First-principles data

1. C$_{20}$H$_{28}$AuS$_{6}$ (space group P$\bar{1}$, No. 2): r²SCAN+rVV10 shortest C–H distance 1.09 Å, minimum C–C interatomic distance 1.38 Å, shortest C–S distance 1.71 Å, shortest Au–S distance 2.31 Å
2. K$_{2}$Pb$_{2}$S$_{3}$ (space group I2$_{1}$3, No. 199): r²SCAN+rVV10 shifted to the HSE06 gap coefficient of direct absorption for 589 nm light 0.00 per μm, maximum theoretical PV efficiency for a 0.5-micrometer-thick absorber (direct absorption only) 16.6 %